formula & symmetry & method & remark & result \\
\hline
CaFe2O2(PO4)2 & Fddd & r2SCAN+U & - & principal component of the electric field gradient at the phosphorus site 1.19 ×10²¹ V/m²; EFG asymmetry parameter η at the P site 0.22 \\
yttrium bismuth nickel oxide (YBiNi$_2$O$_6$) & No. 146 & r2SCAN+U & - & electron band mass 0.55 m₀ \\
C$_8$H$_{11}$Cl$_2$N$_3$O$_4$ & No. 2 & r2SCAN+rVV10 & - & volume 10.2 Å³/atom \\
C12H12CuN4O4 & C2/c & r2SCAN+rVV10 & - & rate of change of the band gap with pressure 18.0 meV/GPa; calculated volume deformation potential of the band gap a$_V$ -0.29 eV; calculated direct band gap deformation potential ∂E$_g$,dir/∂ln V -0.35 eV; bulk modulus under hydrostatic loading 16.3 GPa \\
sodium thallium magnesium fluoride (NaTlMg$_2$F$_6$) & No. 123 & r²SCAN & - & volume 12.7 Å³/atom \\
intermetallic RhPd$_5$Pt$_4$ & No. 12 & r²SCAN & - & total magnetic moment per atom 0.45 μB/atom \\
sodium lead zinc fluoride (Na$_2$PbZnF$_8$) & No. 65 & r²SCAN & - & mean Bader charge on sodium atoms 0.91 e; mean Bader charge on lead atoms 2.50 e; mean Bader charge on zinc atoms 1.50 e; mean Bader charge on fluorine atoms -0.73 e \\
NbW5Mo6 & Immm & r²SCAN & - & mean Bader charge on niobium atoms 0.77 e; mean Bader charge on tungsten atoms -0.11 e; mean Bader charge on molybdenum atoms -0.03 e \\
intermetallic Sc$_2$CoSn$_2$ & No. 141 & r²SCAN & - & formation energy per atom -0.49 eV/atom \\
cobalt ruthenium fluoride (CoRuF$_5$) & No. 15 & r2SCAN+U & - & energy separation to the next valence band of the same spin 0.00 eV \\
GeS$_3$Te$_2$Y$_6$ & No. 12 & HSE & - & calculated band gap 0.00 eV \\
SbSe$_4$Sn$_5$ & No. 87 & r2SCAN+rVV10 & - & ⟨ε$_2$^inter⟩ (800–2500 nm) 28 \\
intermetallic Sr$_2$RhPt$_3$Zn$_4$ & No. 115 & r²SCAN & - & 4d-projected electron count per Rh site in the occupied bands 8.8; band center ε_4d − E$_F$ of occupied Rh states -1.64 eV; 5d-projected electron count per Pt site in the occupied bands 9.4; band center ε_5d − E$_F$ of occupied Pt states -2.97 eV; 3d-projected electron count per Zn site in the occupied bands 10; band center ε_3d − E$_F$ of occupied Zn states -7.08 eV \\
holmium ruthenium oxide (Ho$_2$Ru$_2$O$_7$) & No. 227 & r²SCAN & 4f levels left out & calculated band gap 0.12 eV \\
LaPd2SnBi & P4/nmm & r²SCAN & - & absorption cross section per unit volume of a small sphere in water from 400 to 700 nm 20 μm²/μm³; absorption cross section per unit volume of a small sphere in water from 700 to 1350 nm 8.1 μm²/μm³ \\
intermetallic Ce$_2$AmBi$_3$ & No. 164 & r2SCAN+rVV10 & - & absorption cross section per unit volume of a small sphere in water from 400 to 700 nm 13 μm²/μm³; absorption cross section per unit volume of a small sphere in water from 700 to 1350 nm 6.2 μm²/μm³ \\
intermetallic Sr$_2$Cu$_6$ZnAl & No. 12 & r²SCAN & - & interband part of Im ε(ω) at a photon energy of 0.5 eV 100; interband part of Im ε(ω) at a photon energy of 0.75 eV 59; interband part of Im ε(ω) at a photon energy of 1 eV 40; interband part of Im ε(ω) at a photon energy of 1.25 eV 28; interband part of Im ε(ω) at a photon energy of 1.5 eV 18; interband part of Im ε(ω) at a photon energy of 2 eV 10 \\
ordered Cs$_{0.5}$Na$_{0.5}$C & No. 57 & r²SCAN & - & valence-band separation E$_{v1}$ − E$_{v2}$ 0.00 eV \\
calcium copper germanide (CaCuGe$_2$) & No. 63 & r²SCAN & - & interband part of Im ε(ω) at a photon energy of 0.5 eV 30; interband part of Im ε(ω) at a photon energy of 0.75 eV 24; interband part of Im ε(ω) at a photon energy of 1 eV 18; interband part of Im ε(ω) at a photon energy of 1.25 eV 17; interband part of Im ε(ω) at a photon energy of 1.5 eV 15; interband part of Im ε(ω) at a photon energy of 2 eV 11 \\
double perovskite Ba$_2$CoO$_6$W & - & r2SCAN+U & - & Co quadrupolar coupling constant C$_Q$ (absolute value) 97.8 MHz; maximum cobalt nuclear quadrupole resonance (NQR) frequency 20.9 MHz; principal component of the electric field gradient at the tungsten site -0.39 ×10²¹ V/m²; EFG asymmetry parameter η at the W site 0.23; principal component of the electric field gradient at the oxygen site 3.15 ×10²¹ V/m²; EFG asymmetry parameter η at the O site 0.10 \\
lithium nickel oxide (Li$_2$NiO$_2$) & No. 71 & r2SCAN+U & - & principal component of the electric field gradient at the lithium site -0.24 ×10²¹ V/m²; EFG asymmetry parameter η at the Li site 0.29; Li quadrupolar coupling constant C$_Q$ (absolute value) 0.228 MHz; maximum lithium nuclear quadrupole resonance (NQR) frequency 0.115 MHz; principal component of the electric field gradient at the nickel site -21.7 ×10²¹ V/m²; EFG asymmetry parameter η at the Ni site 0.04 \\
SrPtIrO6 & P312 & r²SCAN & - & 5d-projected electron count per Pt site in the occupied bands 7.5; centroid of the occupied Pt 5d PDOS (E$_{VBM}$ = 0) -4.04 eV; 5d-projected electron count per Ir site in the occupied bands 6.2; centroid of the occupied Ir 5d PDOS (E$_{VBM}$ = 0) -4.78 eV; 2p-projected electron count per O site in the occupied bands 4.9; centroid of the occupied O 2p PDOS (E$_{VBM}$ = 0) -3.66 eV \\
lithium calcium chromium nitride (Li$_4$Ca$_3$Cr$_2$N$_6$) & No. 12 & r²SCAN & - & Ca 3d partial density of states at the Fermi level per eV per Ca atom 0.031; Cr 3d partial density of states at the Fermi level per eV per Cr atom 0.25; N 2p partial density of states at the Fermi level per eV per N atom 0.052 \\
rubidium cadmium tin telluride (Rb$_2$CdSnTe$_4$) & No. 121 & r2SCAN + spin-orbit coupling & - & valence-band spin splitting 0.00 meV; conduction-electron spin splitting 0.00 meV; conduction-band spin-splitting constant α 0.11 eV Å \\